Simulation summary

compound  system  method  remark  Ead (negative values indicate attraction to the surface) [eV]
SiHCl3 adsorbed on Si(100)-(2×1), with one NH2 and one H on each dimer, and every NH2 on the same side of the row  coverage 0.85 per nm², intact  RPBE-D3//r2SCAN+rVV10  not checked against measurements; distant slab atoms move, so it may depend on the cell's size  -0.37
adsorbed SF6 on clean NiAl(110)  coverage 1.08 per nm², intact  r2SCAN+rVV10  this method missed its lab check; at best metastable, as a reacted form is lower in r2SCAN+rVV10  -0.21